Calculations on Pd on Nb's site at the 1/2⟨111⟩ screw dislocation in Nb [Im-3m] (Burgers vector 1/2⟨111⟩, line along ⟨111⟩, one defect per 8.5 Å of line) with r2SCAN on PBEsol geometries (remark: this method missed its lab check in other metals; only the best place tried, as it's hardly bound or is repelled) yield a dislocation binding energy Eb (Eb > 0 means attraction) of -0.07 eV. With DFT-PBEsol, we obtain for amorphous W30Si45N25 (melt-quenched) (remark: not fully relaxed; a learned potential made the glass) a typical nearest-neighbour N–N separation of 2.68 Å, a typical N→W NN distance of 2.09 Å, a typical N→Si NN distance of 1.76 Å, a typical nearest-neighbour W–W separation of 2.74 Å, a typical W→Si NN distance of 2.48 Å and a typical nearest-neighbour Si–Si separation of 2.48 Å. With r2SCAN+rVV10, we obtain for the band of the antisymmetric W-F stretch of F bonded to Ru and W (the lower in wavenumber of 2 such; one mode per cell) at the reacting site before the step WF5* → WF4* + F* (earlier: WF6 dissociates at its bond to F) on adsorbate-free Ru(0001) (1.0 nm² cell) (remark: not checked against measurements) an infrared intensity per cell for polarization perpendicular to the surface of 0.1 km/mol. Calculations on the W–La complex (W_Hf–La_Zr) in HfZrO4 [Pc, No. 7] (polar orthorhombic phase, Hf and Zr in alternate (001) planes, charge -2, spin 3/2, about C1 symmetry, nucleus: Zr with 7 O at 2.05 to 2.25 Å, 3.38 Å from the atom with the most spin) with PBEsol on HSE06 geometries yield a Voronoi spin population of the atom of 0.017 electrons. With r2SCAN on HSE06 geometries, we obtain for Mo on the Zr site in baddeleyite (ZrO2) (charge -1, spin 3/2, about C1 symmetry, nucleus: O with 2 Zr at 2.04 to 2.08 Å and 1 Mo at 2.06 Å, 2.06 Å from the atom with the most spin) (remark: in a test radical the isotropic part was over 25% off the all-electron value) a ¹⁷O hyperfine coupling (Axx + Ayy + Azz)/3 of -2.18 MHz and a ¹⁷O anisotropic HFCC A_aniso (A∥ = A_iso + 2A_aniso) of 1.57 MHz. With PBEsol on rescaled r2SCAN geometries, we obtain for a free-standing 0.58 nm diameter [0001] nanowire of Ti [P63/mmc] (7 atoms per repeat, 300 K, current along the wire) (remark: not checked against measurements; partly reconstructed from the ideal cut; a lower magnetic state may have been missed) a ballistic conductance Gb of 1.84 G₀, a ballistic conductance per unit cross-sectional area of 0.557 ×10¹⁵ S/m², a bulk-normalized ballistic conductance per area of 0.754, a conductivity normalised by its bulk value at the same constant τ of 0.466 and a majority-spin ballistic conductance fraction G_maj/(G_maj + G_min) of 53 %. Calculations on gaseous IrF3(OH) (name: trifluoro(hydroxo)iridium) with G0W0@ωB97X-D3(BJ)//ωB97X-D3(BJ) (remark: not checked against measurements) yield a binding energy of occupied level 19 counted down from the HOMO, degenerate levels counted once of 18.4 eV, a binding energy of occupied level 20 counted down from the HOMO, degenerate levels counted once of 18.9 eV, a binding energy of occupied level 21 counted down from the HOMO, degenerate levels counted once of 19.2 eV, a binding energy of occupied level 22 counted down from the HOMO, degenerate levels counted once of 19.8 eV, a binding energy of occupied level 23 counted down from the HOMO, degenerate levels counted once of 32.0 eV and a binding energy of occupied level 24 counted down from the HOMO, degenerate levels counted once of 32.7 eV. Calculations on the reaction Al(CH3)2Cl* → Al(CH3)Cl* + CH3* on Al-terminated γ-TiAl(110) precovered with 4.4 N(CH3)2 per nm² (1.37 nm² cell) with harmonic transition-state theory on r2SCAN+rVV10//rev-vdW-DF2 (remark: the same calculation in rev-vdW-DF2 missed its lab check on clean surfaces' barriers; the slab's lower magnetic state isn't used; may be too fast, as any rise to the separated fragments isn't counted) yield a base-10 logarithm of the forward reaction rate constant in s⁻¹ at 200 °C of 0.6, a base-10 logarithm of the forward reaction rate constant in s⁻¹ at 300 °C of 2.2, a base-10 logarithm of the forward reaction rate constant in s⁻¹ at 400 °C of 3.2 and a base-10 logarithm of the reaction probability per incident gas molecule at 300 °C, if not blocked by the layer of -10.1. With RPBE, we obtain for a cluster of 6 Fe atoms on the bare TiC(100) surface (lowest form found, unreacted with the surface) (remark: the same calculation in r2SCAN+rVV10 missed its lab check; its magnetic state differs between methods) an average adatom–adatom binding energy per atom of the cluster, isolated-adatom reference (positive = attractive) of 0.76 eV, a detachment energy of one atom to an isolated adatom of 0.51 eV, an energy per atom above the bulk-metal reference of 0.92 eV, a per-atom atomisation energy of the adsorbed cluster into gas-phase atoms, leaving the clean slab of 3.35 eV, an E_4 + E_2 − EN (adsorbed clusters, N the total number of atoms) of 0.93 eV and an E_3 + E_3 − EN (adsorbed clusters, N the total number of atoms) of 1.55 eV. With ωB97M-V//r2SCAN+rVV10, we obtain for the reaction Co(NH3)* + NH3(g) → Co(NH3)2* at the added Co atom (originally bonded to 4 Cl) on CoCl2(10-14) with one added CoCl2 unit (1.49 nm² cell) (remark: not checked against measurements) an energy of reaction for ligand uptake of -1.05 eV. With rev-vdW-DF2, we obtain for AlH(acac) adsorbed on Al/Ru-terminated RuAl(110) (acac: acetylacetonate) a nearest surface Ru distance from adsorbate Al of 2.43 Å, a shortest bond from adsorbate Al to surface Al of 2.89 Å, a nearest surface Ru distance from adsorbate H of 1.70 Å, a longest C–C bond in the adsorbed species of 1.49 Å, a d_max(Al-O) within the adsorbate of 1.84 Å and a d_C–O of the adsorbed species of 1.30 Å. With DFT-r2SCAN, we obtain for a Ga atom (bonded to 5 O; 3.53 Å from the defect) at an O vacancy holding one H (charge -1; as H on metal; the missing O was bonded to 2 In and 1 Ga; nearest metals Ga at 1.8 Å, In at 2.0 Å, In at 2.4 Å, In at 3.4 Å and In at 3.5 Å) in non-crystalline In-Ga oxide of metal composition In:Ga = 2:1 (remark: such values missed their lab check; a learned potential made the glass; it may ionize in a larger cell; metals trap two of the electrons, and in HSE06 such forms are almost never as stable as charge +1; includes a lasting rearrangement of the glass) a gallium-71 quadrupolar coupling C_Q of 16.4 MHz and an asymmetry parameter of the nuclear quadrupole interaction of 0.47. With DFT-HSE06, we obtain for vanadium on the Al site in wurtzite AlN (charge -1, spin 3/2, about C1 symmetry, nucleus: Al with 4 N at 1.84 to 1.90 Å, 3.13 Å from the atom with the most spin) (remark: the isotropic part lacks core polarization) a ²⁷Al isotropic hyperfine coupling constant of 6.83 MHz and a b(²⁷Al) = (A∥ − A_iso)/2 of 0.68 MHz. Calculations on the removal of one surface atom as NH3(g) on pristine GaN(10-10) after adsorption of 3.0 HBr/nm² (0.99 nm² cell) with RPBE//r2SCAN+rVV10 (remark: not checked against measurements; an upper bound) yield a removal energy at the easiest site found, with any ligands taken from the surface of 4.43 eV. Calculations on the H–Y complex (H_i–Y_Ti) in anatase TiO2 [I41/amd, No. 141] (charge +1, spin 1/2, about Cs symmetry, nucleus: O with 2 Ti at 2.13 Å and 1 Y at 2.34 Å, with the most spin) with r2SCAN on HSE06 geometries (remark: a lower, rearranged state exists; in a test radical the isotropic part was over 25% off the all-electron value) yield a ¹⁷O hyperfine coupling (Axx + Ayy + Azz)/3 of -98.3 MHz and a ¹⁷O anisotropic HFCC A_aniso (A∥ = A_iso + 2A_aniso) of -124 MHz. Calculations on the band of the Al-O stretch of OH bonded to two Al and Hf (the higher in wavenumber of 2 such; one mode per cell) at the reacting site after the step O-H* + O-HfCl3* → (O)2HfCl2* + HCl (earlier: HfCl4 binds at O-H and loses Cl as HCl) on hydroxylated α-Al2O3(0001), with 15.3 bridging OH per nm² (1.4 nm² cell) with r2SCAN+rVV10 (remark: the product may have lower forms; less sure, as it couples to atoms that were held) yield a relative contribution of the named vibration to the band of 55 %.